DFT results

When an O atom (bonded to O, and to N of the surface) of intact adsorbed O3 on HfO$_{2}$(001) (monoclinic, aminated, 3.8 bridging NH$_{2}$ + 3.8 bridging OH per nm²) (at a coverage of 0.95/nm²) is calculated with PBEsol ΔSCF on r2SCAN+rVV10 geometries (remark: not checked against measurements; the surface is metastable, as it has a lower form; at best metastable, as a reacted form is lower; a bond of the surface opens; less sure, as electrons probably drifted into a level that the hole pulls down), the O 1s binding energy minus that of O bonded to O in gaseous O$_{3}$ is -3.26 eV.